According to r2SCAN+rVV10, the (001) surface of La5Zn3P3O5Br2 [P4/nmm, no. 129] has a surface energy per unit area of 0.2 J m⁻².

According to r2SCAN, the (01-15) surface of GaAlP2 [R3m] (remark: may be polar) has a surface energy per unit area of 1.3 J m⁻².

At the PBEsol level, the (10-12) surface of Ca2La3Ge3 [P63/mcm] shows a surface energy per unit area of 0.8 J m⁻².

According to r2SCAN+rVV10, the (110) surface of niobium monoarsenide [I41md, no. 109] has a surface energy per unit area of 2.3 J m⁻².